First-principles data

| compound | symmetry | case | functional | remark | result | measured |
|---|---|---|---|---|---|---|
| ordered Sn₀.₂Si₀.₈C | P3m1 | Ga atom occupying a Si lattice site (site 3 of 4), 25% Ga | r²SCAN | doubtful | mean distance from the doped site to its 4 nearest neighbours 2.026 Å; change in volume per atom 3.639 % | - |
| BN | P-6m2 | sheet, 3 layers | LDA | - | ionization energy 6.12 eV | - |
| YN | P6₃/mmc | Si atom occupying a N lattice site, 1 in 24 | AM05 | doubtful: it includes the strain energy of another functional's geometry | substitution energy 6.01 eV | - |
| zeta′-Au₅Sn | - | - | r²SCAN | doubtful | density of states within about 0.4 eV of the Fermi level 0.246 states/eV per atom | - |
| NbP (112̄0) surface | P6̄m2 | 8.2 Å film | LDA | - | work function 4.34 eV | - |
| Mg₅ZnO₆ (010) surface | Cmmm | 19.0 Å film | PBEsol | - | ionization energy 4.27 eV | - |
| PtSeTe | P3m1 | neutral Pt-site vacancy, 27-atom cell | PBE | - | density of states within about 0.4 eV of the Fermi level 0.378 states/eV per atom | - |
| ordered Sc₀.₄In₀.₂Al₀.₄N | C2/m | - | SevenNet-l3i5 (machine-learned potential) | - | lowest optical phonon at the zone centre (negative if imaginary) -74.65 cm⁻¹ | - |
| InAlPAs | P3m1 | S substituting for P, 1 in 9 | PBEsol | - | calculated widest gap near the Fermi level 0.394 eV; calculated gap between filled and empty levels 0.000 eV | - |
| Ga2InAsSb2 | I-4m2 | (100) surface, 8.3 Å film | PBEsol | - | mean distance to the nearest neighbour 2.774 Å; distance between the film's outermost nuclei 5.986 Å; shortest distance between two atoms 2.583 Å | - |
| La₂O₃ | P6/mmm | - | PBE0 | - | calculated widest gap near the Fermi level 3.677 eV; calculated gap between filled and empty levels 3.677 eV | La2O3 (hexagonal, P-3m1): band gap 5.8 eV |
| Al₄Zr₂C₅ | R3̄m | Sn atom occupying an Al lattice site (site 2 of 2), 25% Sn | LDA | - | density of states within about 0.4 eV of the Fermi level 0.112 states/eV per atom | - |